First-principles data

Tl₃H₂F [I4/mmm, tetragonal], in the unit cell of K₃H₂F by GGA-PBEsol → electronic density of states near the Fermi level (within about 0.2 eV) 0.118 states/eV per atom
HfPtSi [F4̄3m, cubic] by GGA-PBEsol → ΔE_f -1.1 eV atom⁻¹